Simulation summary

compound, symmetry, functional, result
La3Y3InGa2Ge3, C2, PBEsol, "near-Fermi-level density of states (DOS, window half-width ≈ 0.4 eV) 0.745 states/eV per atom; shear modulus (VRH average) 40.28 GPa; Young's modulus (Voigt–Reuss–Hill average) 100.8 GPa; maximum zone-centre vibrational frequency of the computational cell 193.7 cm^-1; E_mix (ref. LaYGaGe and LaYInGe, both Amm2) 5.175 meV atom⁻¹; isotropic Poisson ratio (VRH) 0.252"
Ti3W3Al2C4, P-3m1, r2SCAN, "near-Fermi-level density of states (DOS, window half-width ≈ 0.4 eV) 0.412 states/eV per atom"